Computed values

A surface Zr atom (bonded to 6 O, and to O of the adsorbate; 1.3 Å below the adsorbate-free surface's top heavy atom) beside intact adsorbed H2O2 on hydroxylated monoclinic ZrO2(-111), with 4.5 bridging OH per nm² (coverage 0.75 per nm²) was studied in HSE06 ΔSCF on r²SCAN+rVV10 geometries (remark: its lab check passed, but had no case like this; its calibration, in a metal, may not carry over; at best metastable, as a reacted form is lower; a bond of the surface opens; less sure for a transition metal in a compound), where its Zr 3d5/2 BE (vs. E_vac of the adsorbate-free surface, one-point calibration to experiment) equals 186.49 eV.